Computed values

r2SCAN+SOC gives the (001) cubic MgRh₄Se₈ surface in F-43m (5.2 Å thin film) a work function of 5.08 eV.

r2SCAN+SOC predicts that the (110) surface of Nb4W3Mo4 in C2/m (8.9 Å film) (remark: doubtful: it includes the strain energy of another functional's geometry) has a surface energy of 3.06 J/m².